Simulation summary

With LC-ωPBE, we obtain for PbVS3 in Cmc21 (spins alternating (100) planes) a magnetic moment of 0.00 μ_B/atom.

With hybrid DFT (HSE06), we obtain for CrAl3 in I4/mmm, No. 139 a magnetic moment of 0.00 μ_B/atom.

With DFT (r2SCAN), we obtain for MgMn3Hg2Te6 in C2, No. 5 a magnetic moment of 1.25 μ_B/atom.

With BEEF-vdW, we obtain for MnFePtCo in Imm2, No. 44 (-3.6% uniaxial deformation along [100]) a magnetic moment of 0.00 μ_B/atom.